DFT results

When a free-standing (100) film of 6 cation layers cut from α-PbO2-type (Pbcn) TiO2 (indexed on a 4.5 × 5.5 × 4.9 Å cell, with 1 H2O taken up on each face per 27 Å² cell) is calculated with r²SCAN+rVV10 (remark: not checked against measurements), the interlayer spacing between cation layers 1 and 2 (numbered from the surface, averaged over both faces) is 2.266 Å, the interlayer spacing between cation layers 2 and 3 (numbered from the surface, averaged over both faces) is 2.260 Å and the interlayer spacing between cation layers 3 and 4 (numbered from the surface, averaged over both faces) is 2.265 Å.
We ran r²SCAN+rVV10 on free-standing rs-AlN(100) (bulk space group Fm-3m, thickness of 8 cation layers) (2×2 supercell, 3 H2O adsorbed on each surface per 32 Å² cell) (remark: not checked against measurements; it may have no barrier to the lower form; only metastable) and found that its interlayer spacing between cation layers 1 and 2 (numbered from the surface, averaged over both faces) is 2.096 Å, its interlayer spacing between cation layers 2 and 3 (numbered from the surface, averaged over both faces) is 2.008 Å, its interlayer spacing between cation layers 3 and 4 (numbered from the surface, averaged over both faces) is 2.018 Å and its interlayer spacing between cation layers 4 and 5 (numbered from the surface, averaged over both faces) is 2.015 Å.
When a slab model of the orthorhombic Pca21 HfO2 (001) surface (free-standing, 6 cation layers) (polar direction [001], H2O taken up on top and bottom (1 each per 26 Å² cell), faces identified by the polarization of the freshly cut slab) is calculated with r²SCAN+rVV10 (remark: not checked against measurements; the film left that phase as it relaxed, and what it became depends on the search), the d_1,2 (cation layers numbered from the P+ surface) is 2.613 Å, the d_3,4 (cation layers numbered from the P+ surface) is 2.623 Å and the d_5,6 (cation layers numbered from the P+ surface) is 2.592 Å.
We ran r²SCAN+rVV10 on an m-ZrO2 (010) slab in vacuum (P21/c, 6 cation layers) (with 1 × (3 O → 2 N) substitution on each surface per 27 Å² cell) (remark: not checked against measurements) and found that its interlayer spacing between cation layers 1 and 2 (numbered from the surface, averaged over both faces) is 2.165 Å.